Q: What does r2SCAN+rVV10 give for glassy 52.9ZnO–14.9In2O3–17.2SiO2–14.9MgO (mol%) (remark: a learned potential made the glass)?
A: The specific heat capacity in the harmonic approximation at 500 K is 0.575 J/(g K) and the specific heat capacity in the harmonic approximation at 600 K is 0.594 J/(g K).

Q: What does HSE06 give for a Cl interstitial (Cl_i) in glassy Al40O60 (average over sites) (remark: this method failed its lab check; a learned potential made the glass)?
A: The transition level ε(0/+1) measured from the VBM is 1.91 eV, the transition level ε(0/+1) measured down from the CBM is 3.55 eV, the transition level ε(-1/0) measured from the VBM is 1.26 eV, the transition level ε(-1/0) measured down from the CBM is 4.21 eV, the transition level ε(-1/+1) measured from the VBM is 1.58 eV and the transition level ε(-1/+1) measured down from the CBM is 3.88 eV.

Q: What does r2SCAN+rVV10 give for amorphous Zr44Hf25Ti25Ta6 oxide (remark: a learned potential made the glass; this method failed its lab check; its conductivities tend to be low)?
A: The Allen–Feldman thermal conductivity κAF at room temperature is 0.925 W/m-K and the Dth at room temperature is 0.365 mm²/s.

Q: What does r2SCAN+rVV10 give for glassy 83TiO2–17Nb2O5 (mol%) (remark: a learned potential made the glass)?
A: The specific heat capacity in the harmonic approximation at 500 K is 0.722 J/(g K) and the specific heat capacity in the harmonic approximation at 600 K is 0.750 J/(g K).

Q: What does r2SCAN+rVV10 give for glassy C51H49 (2.213 g/cm3) (remark: a learned potential made the glass; the glass is under strong stress)?
A: The specific heat capacity in the harmonic approximation at 500 K is 1.69 J/(g K) and the specific heat capacity in the harmonic approximation at 600 K is 1.99 J/(g K).

Q: What does r2SCAN+rVV10 give for glassy Ge49S37Se14 (remark: a learned potential made the glass; this method failed its lab check; its conductivities tend to be low)?
A: The Allen–Feldman thermal conductivity κAF at T = 600 K is 0.240 W/m-K.

Task: estimate the r2SCAN+rVV10 result for glassy Si0.57Ca0.22Al0.21O1.198N0.318 (remark: a learned potential made the glass).
Answer: specific heat capacity in the harmonic approximation at 100 K 0.255 J/(g K), specific heat capacity in the harmonic approximation at 150 K 0.409 J/(g K), specific heat capacity in the harmonic approximation at 200 K 0.538 J/(g K), specific heat capacity in the harmonic approximation at 250 K 0.644 J/(g K), specific heat capacity in the harmonic approximation at room temperature 0.731 J/(g K) and specific heat capacity in the harmonic approximation at 400 K 0.858 J/(g K)

Task: estimate the r2SCAN result for glassy 51.5SiO2–17Ta2O5–31.6MgO (mol%) (remark: a learned potential made the glass).
Answer: ΔEf -2.921 eV/atom